Computed values

With r2SCAN, we obtain for a neutral vacant selenium site (VSe) (site 5 of 6) in monoclinic MoPdSe$_6$Zr [Cm] (27-atom cell, from the pure elements) (remark: doubtful: it includes the strain energy of another functional's geometry) a defect formation energy of 1.82 eV.
Calculations on a neutral platinum-on-silicon antisite defect (PtSi) (site 2 of 2) in monoclinic LaPt$_4$Si$_4$Th [C2/m] (30-atom cell, from the pure elements) with PBEsol yield a defect formation energy of 0.29 eV.
With r2SCAN+SOC, we obtain for a neutral vacant indium site (VIn) (next to 8 In and 4 Sc) in tetragonal In$_3$Sc$_2$ [P4/m] (30-atom cell, Sc-rich) (remark: doubtful: it includes the strain energy of another functional's geometry) a defect formation energy of -0.09 eV.
With r2SCAN+rVV10+SOC, we obtain for a neutral titanium-on-tungsten antisite defect (TiW) in tetragonal Ti$_2$W [I4/mmm] (27-atom cell, Ti-rich) (remark: doubtful: it includes the strain energy of another functional's geometry) a defect formation energy of 0.01 eV.
Calculations on a neutral Ni vacancy (site 1 of 5) in MnFeNi14 [P4/mmm] (32-atom cell, from the pure elements) with SevenNet-l3i5 (machine-learned potential) yield a defect formation energy of 1.19 eV.
With LDA, we obtain for a neutral vacant hafnium site (VHf) (next to 6 Se) in trigonal ordered HfSnS$_{1.5}$Se$_{2.5}$ [P3m1] (36-atom cell, from the pure elements) (remark: doubtful: it includes the strain energy of another functional's geometry) a defect formation energy of 7.47 eV.
With r2SCAN, we obtain for a neutral vacant sulfur site (VS) (site 1 of 6) in trigonal HfPtS$_6$Sn [P3m1] (36-atom cell, from the pure elements) (remark: doubtful: it includes the strain energy of another functional's geometry) a defect formation energy of 2.18 eV.
With PBEsol, we obtain for a neutral vacant sulfur site (VS) (5-fold site) in orthorhombic S$_4$SiSr$_2$ [Ama2] (28-atom cell, from the pure elements) a defect formation energy of 3.31 eV.